Simulation summary

Q: What does HSE06 give for Cr on Mg's site in rutile MgF2 (space group P42/mnm) (remark: this charge state isn't settled)?
A: The shortest Cr–F bond length, q = +2 is 1.80 Å, the off-center displacement of Cr (charge state +2) is 0.00 Å, the shortest Cr–F bond length, q = -1 is 2.11 Å and the off-center displacement of Cr (charge state -1) is 0.00 Å.